{"formula": "AsBaHMg", "sg": "P4/nmm", "xc": "r2SCAN", "Hill shear modulus [GPa]": 27.32, "polycrystalline Young's modulus (Hill) [GPa]": 66.62, "elastic modulus C11 [GPa]": 96.55, "elastic modulus C12 [GPa]": 12.61, "elastic modulus C13 [GPa]": 26.31}